[HISS+SOC] Sr4As in Pm-3m, using the Ba4As cell parameters (remark: doubtful: the average over energy may be far from the value at the Fermi level itself, and can even change the other way): density of states within about 0.2 eV of the Fermi level = 1.074 states/eV per atom
[RS-DDH] SrAlInSnO6 in R3: theoretical band gap = 5.71 eV
[rSCAN] Ca2MgTeO6 in C2/m: theoretical band gap = 3.99 eV
[PBEsol] ordered Hf0.5Zr0.5Mo2 in F-43m: density of states within about 0.2 eV of the Fermi level = 0.540 states/eV per atom